Computed values

With DFT (r2SCAN), we obtain for the (101) surface of BaCaSi4 in I-4m2 a surface energy σ of 0.68 J/m2.
Calculations on H7Li6Pd2 in Fm-3m with DFT (PBEsol) yield a bulk modulus B0 of 67 GPa.
Calculations on Br2PTb2 in P-3m1 with DFT (r2SCAN) yield a G of 14 GPa and a Young's modulus of 36 GPa.
With DFT (r2SCAN), we obtain for Th2S3-type Ti2O3 in Pnma a magnetization M of 0.00 Bohr magnetons per atom.
With r²SCAN+U, we obtain for B4NiO7 (110) in F-43m a surface energy σ of 0.82 J/m2.
Calculations on B2CsHfO9RbW in Pna21 with hybrid DFT (HSE06) yield a theoretical energy band gap of 3.93 eV.
Calculations on CuHf3KNi2Sb2Sn2 in R3m (temperature: 300) with Boltzmann equation in PET-MAD, on a structure that the potential relaxed and DFT didn't yield a ratio of coherences' conductivity κC to total lattice thermal conductivity at 300 K (Boltzmann equation, machine-learned force field) of 3.60 %, a relative contribution of four-phonon processes to the scattering of heat-carrying modes at 300 K, from the Boltzmann transport equation with a machine-learned potential of 7.0 %, a MFP below which phonons contribute 50% of κ_lat at 300 K (ML potential, BTE) of 29.1 nm, a lattice thermal conductivity along the a axis at 300 K from the Boltzmann transport equation with a machine learning interatomic potential of 3.90 W/(m K), a κ_lat along the b axis at 300 K from the phonon Boltzmann equation with a machine-learned potential of 3.90 W/(m K) and a c-axis lattice thermal conductivity at 300 K from the Boltzmann transport equation with a machine-learned potential of 0.57 W/(m K).
With hybrid DFT (HSE06), we obtain for AsSc3Se3 in I4132 a theoretical smallest direct band-gap energy Eg,dir of 0.55 eV.
With DFT (r2SCAN), we obtain for Ba4HfO12Ti3 in R3m a formation enthalpy of -3.47 eV/atom.
With DFT (LDA), we obtain for Be2NaPt2 in I4/mmm a formation enthalpy of -0.39 eV/atom.
Calculations on K2TaSbO6 in P4/mmm with G0W0@r²SCAN yield an n-type Fermi surface complexity factor Nv*K* from G0W0 of 1, a smallest principal electron effective mass (G₀W₀) of 0.19 mₑ, a largest principal electron effective mass (G₀W₀) of 0.33 mₑ, an assured electron Fermi-surface complexity factor Nv*K* at the G₀W₀ level of 1 and an assured G0W0 electron DOS effective mass of 0.27 mₑ.
Calculations on ScNi2Si in P63/mmc with DFT (r2SCAN) yield a theoretical energy band gap of 0.00 eV.